Formula, Case, Functional, Remark, Result
HCO* → CO* + H* on the Al-terminated θ-CuAl2(001) surface, -, optB88-vdW//rev-vdW-DF2, not checked against measurements, reaction energy with each species adsorbed separately 1.23 eV
splitting of chemisorbed SiBr3 into adsorbed SiBr2 and a bromine adatom on Si-terminated NbSi2(10-12), -, r2SCAN+rVV10//rev-vdW-DF2, not checked against measurements, reaction energy with each species adsorbed separately -0.54 eV
splitting of CHCHCC* into co-products C2H2* and C2* on the (111) face of molybdenum, -, optB88-vdW//rev-vdW-DF2, not checked against measurements, reaction energy with each species adsorbed separately -0.54 eV
Si(100) (2×1) reconstructed surface with every dimer atom capped by one H, "reaction Si-H* + Ru(C6H6)(chd) → Si-Ru(chd)(C6H6·H)* (Ru(C6H6)(chd) = (benzene)(1,3-cyclohexadiene)ruthenium), 1.18 nm² cell", optB88-vdW//r2SCAN+rVV10, not checked against measurements, ΔE_r for forming the adsorbed products from the non-interacting reactants -0.71 eV